DFT results

| Crystal | Symmetry | System | Theory | Remark | Surface energy [J/m2] | experiment |
|---|---|---|---|---|---|---|
| NaTh3 | Pm-3m | (111) surface plane, 14.3 Å film | DFT-LDA | doubtful: it includes the strain energy of another functional's geometry | 1.0 | - |
| Al3Zn | Pm-3m | (111) surface plane, 9.3 Å film | DFT-LDA | doubtful: it includes the strain energy of another functional's geometry | 0.9 | - |
| PdSn4 | Ccce | (001) surface plane, 12.8 Å film | DFT (PBEsol) | - | 0.8 | - |
| half-Heusler ScNiSb | F-43m | (110) surface, 6.4 Å film | DFT (PBEsol) | - | 1.6 | - |
| RuNiSi2 | Pmn21 | (010) surface plane, 5.5 Å film | DFT-LDA | doubtful: it includes the strain energy of another functional's geometry | 3.2 | - |
| Li3As | P6/mmm | (11-20) surface plane, 11.3 Å film | DFT (PBEsol) | doubtful: it includes the strain energy of another functional's geometry | 0.6 | - |
| CoNiGeSi | P21 | (001) surface plane, 9.2 Å film | MACE-MPA-0 (machine-learned potential) | - | 1.1 | - |
| 2H-CuInO2 | P63/mmc | (11-20) surface, 6.7 Å film | MACE-MPA-0+D3(BJ) (machine-learned potential) | - | 1.1 | - |
| K4HfCS6 | Imm2 | (010) surface plane, 17.0 Å film | DFT-LDA | doubtful: it includes the strain energy of another functional's geometry | 0.3 | - |
| ZnSnN2 | P-6m2 | (11-20) surface, 3.7 Å film | DFT (PBE) | - | 0.9 | - |
| BaAl2Te4 | I422 | (100) surface plane, 12.7 Å film | DFT (PBEsol) | - | 0.2 | - |
| FeNiB2 | Pmn21 | (100) surface, 6.1 Å film | RPBE | doubtful: it includes the strain energy of another functional's geometry | 2.9 | - |
| Be2Co4GaGe | R-3m | (11-20) surface plane, 9.6 Å film | PET-OMat-S (machine-learned potential) | - | 2.0 | - |
| NaAlSi | P4/nmm | (100) surface, 4.1 Å film | DFT (r2SCAN) | doubtful: it includes the strain energy of another functional's geometry | 0.7 | - |
| Co6MoSi6 | P6/mmm | (10-11) surface plane, 11.0 Å film | DFT (r2SCAN) | doubtful: it includes the strain energy of another functional's geometry | 2.3 | - |
| CrF2 | P21/c | (001) surface plane, 4.7 Å film | CHGNet 0.3.0 (machine-learned potential) | - | 0.5 | - |
| CaZrSi2 | Amm2 | (010) surface plane, 4.1 Å film | DFT (r2SCAN) | doubtful: it includes the strain energy of another functional's geometry | 1.5 | - |
| ZrB12 | Fm-3m | (001) surface plane, 3.7 Å film | DFT (PBE) | doubtful: it includes the strain energy of another functional's geometry | 3.7 | - |
| β-Si3N4 | P63/m | (0001) surface plane, 4.4 Å film | PET-OMAD-S (machine-learned potential) | - | 3.0 | Si3N4 (phase not stated): mean surface energy = 1.8 J/m² (clean powder surface) |
| ordered Sn0.5Ge0.5Sb | I-42d | (110) surface plane, 11.5 Å film | DFT (r2SCAN) | doubtful: it includes the strain energy of another functional's geometry | 0.3 | - |
| face-centered cubic Pd | - | (111) surface plane, 17.9 Å film | MEAM (force field) | - | 1.4 | Pd (fcc, Fm-3m): mean surface energy = 2.1 J/m² |
| zincblende ZnS | - | (110) surface plane, 11.4 Å film | DFT (PBE) | doubtful: it includes the strain energy of another functional's geometry | 0.4 | - |
| Bi4PO4Cl | C2/m | (010) surface plane, 5.8 Å film | DFT (PBE) | - | 0.5 | - |
| Fe4Ni | Fmmm | (010) surface plane, 8.0 Å film | EAM (force field) | - | 1.6 | - |
| LaCo2Ge2 | I4/mmm | (100) surface plane, 4.0 Å film | DFT-LDA | doubtful: it includes the strain energy of another functional's geometry | 1.7 | - |
| ordered Zr0.5Ti0.5Si | Pmc21 | (010) surface plane, 10.4 Å film | DFT-LDA | doubtful: it includes the strain energy of another functional's geometry | 2.7 | - |
| TiNi2Al3 | P-3m1 | (10-10) surface plane, 9.7 Å film | DFT-LDA | doubtful: it includes the strain energy of another functional's geometry | 1.5 | - |
| Au | Fm-3m | (111) surface, 21.2 Å film | DFT (r2SCAN) | doubtful: it includes the strain energy of another functional's geometry | 0.8 | Au (Fm-3m): mean surface energy = 1.35 J/m² (solid-vapor interface) |
| Zr2Rh | I4/mcm | (101) surface plane, 6.3 Å film | PET-MAD-S 1.6 (machine-learned potential) | - | 1.9 | - |
| D019 Mg0.25Cd0.75 | - | (0001) surface plane, 7.6 Å film | PET-OMat-S (machine-learned potential) | - | 0.4 | - |
| Fe2PtNi | Pmmm | (110) surface plane, 4.2 Å film | DFT (PBEsol) | - | 2.2 | - |
| Ag2NiSn | Pmn21 | (100) surface plane, 9.1 Å film | DFT (PBEsol) | - | 0.9 | - |